Calculated properties

Mg$_{30}$NiAlO$_{32}$ (P4/mmm) by r2SCAN+U shifted to the HSE06 gap => ordinary refractive index at 589 nm 1.72, refractive index along the c axis at 589 nm 1.73